Crystal  Space group  Case  Functional  Remark  Result
HfSnCO  R3m, No. 160  -  DFT (PBEsol)  -  effective mass of electrons 0.87 m_0
Fe2Co2NiPt  P4mm, No. 99  SL with (m, n) = (1, 1)  r2SCAN meta-GGA  -  N(E) within ~0.4 eV of E_F 0.903 states/eV per atom; spin polarization near E_F -67.31 %; largest local spin magnetic moment μ_spin 2.938 Bohr magnetons
CrMoN2  P63/mmc, No. 194  -  SevenNet-0 (machine-learned potential)  -  formation energy from the elements -0.43 eV atom⁻¹
BiSbSTe2  -  two-dimensional structure, parallel-stacked bilayer, Te on top of S  r²SCAN+rVV10  -  theoretical band-gap energy 0.51 eV
Bi2Te3  -  sheet, two layers, parallel, Te over Bi  DFT-LDA  -  E_vac − E_CBM 4.59 eV
In3Ga3P5As  Cm, No. 8  SL with (m, n) = (1, 1)  MACE-MPA-0+D3(BJ) (machine-learned potential)  -  formation energy from the elements -0.26 eV atom⁻¹
AlGaSb2  P3m1, No. 156  SL with (m, n) = (1, 1)  MACE-MPA-0 (machine-learned potential)  -  average volume per atom 29.9 Å^3/atom
HfZrS2SeTe  Cm, No. 8  SL with (m, n) = (1, 1)  rev-vdW-DF2  -  formation energy from the elements -1.40 eV atom⁻¹
LiAg  R-3m, No. 166  SL with (m, n) = (1, 1)  DFT (PBE)  -  N(E) within ~0.4 eV of E_F 0.327 states/eV per atom; directionally averaged bare plasma frequency 7.710 eV; unscreened plasma energy in the basal plane 8.148 eV; Drude plasma frequency for light polarized along c 6.748 eV; direction-averaged ρλ 9.182 10⁻¹⁶ Ω m²; product of resistivity and electron mean free path in the ab plane 8.440 10⁻¹⁶ Ω m²
WSSe  -  sheet, two layers, parallel, S over a hollow  HSE06 hybrid DFT  doubtful  IP 4.68 eV
CsK3Cd2Hg2Sb4  Pm, No. 6  SL with (m, n) = (1, 1)  DFT (PBE)  -  average volume per atom 37.9 Å^3/atom
SrCaScReO6  R-3m  2 + 2 superlattice  AM05  -  theoretical band-gap energy 0.00 eV
Sb2Se2Te  -  two-dimensional structure, 180°-twisted bilayer, Se-on-Se stacking  DFT-LDA  -  E_vac − E_CBM 4.88 eV
CdSc2Se4  -  two-dimensional structure, parallel-stacked bilayer with Se directly above non-interfacial Se  PBE+D3(BJ)  -  E_vac − E_CBM 4.14 eV
InGaSTe  -  sheet, two layers, turned 180°, S over a hollow  DFT-LDA  doubtful  E_vac − E_CBM 4.15 eV
HfZrN2  C2/m  -  WC  -  average volume per atom 11.7 Å^3/atom